Formula & Case & Theory & Remark & O K-edge absorption onset averaged over the 3 sites bonded to 1 In and 2 Zn (0.25 Mb threshold, 1 eV broadening, calibrated to the measured ZnO peak) [eV] & Centre of gravity of the oxygen K-edge absorption spectrum over 528–548 eV, with 1 eV broadening and calibration to the measured peak of ZnO, averaged across 64 sites [eV] & O K-edge XANES centroid energy (min. of 64 sites, range 528–548 eV, broadening 1 eV, calibrated to the expt. ZnO peak) [eV] & Maximum over 64 sites of the intensity-weighted mean energy of the O K-edge absorption in the 528–548 eV range, with 1 eV broadening and calibration to the measured ZnO peak [eV] & 1-sigma spread of the intensity-weighted mean energy of the O K-edge absorption over 64 sites [eV] & Site-averaged O K-edge NEXAFS centroid for the 3 atoms with a first coordination shell of 2 Ga and 2 Zn (528–548 eV window, 1 eV broadening, calibrated to the experimental peak position of ZnO) [eV] \\
\hline
a-InGaZnO4 & O atom (of those within 4 Å) whose 1s level changes most at an O vacancy (charge +2) & LAK with a full core hole on r2SCAN geometries & such values missed their lab check; a learned potential made the glass; some sites include a lasting rearrangement of the glass & 531.44 & 538.42 & 537.91 & 539.00 & 0.26 & 538.67 \\